First-principles data

monoclinic In₂Ga₂AsP₃ (Pm); PET-OMat-S (machine-learned potential); volume: 24.3 Å³/atom
KLaNb2O6 (P4/mmm); r2SCAN; volume: 13.1 Å³/atom